DFT results

| compound | symmetry | method | L* (CIELAB colour) | CIELAB a* | CIELAB b* (+ yellow, − blue) | C* value in CIELAB color space |
|---|---|---|---|---|---|---|
| Rh2CrSn | P4/mmm | r2SCAN meta-GGA | 78 | -1 | 4 | 5 |